First-principles data

Formula; Case; Method; Remark; Ru 3d5/2 binding energy (referenced to the Fermi level, calibrated to one measured line) [eV]; Binding energy offset of the ruthenium 3d5/2 photoemission peak from the substrate's own peak [eV]
H_fcc/Ru(0001) at θ_H = 1; "surface Ru atom (bonded to H and 12 Ru; 2.1 Å below the adsorbate-free surface's top heavy atom; one of 3 alike) beside intact adsorbed SiH3(NMe2), at a coverage of 0.99/nm²"; RPBE ΔSCF on r2SCAN+rVV10 geometries; its lab check passed, but had no case like this; 280.05; 0.05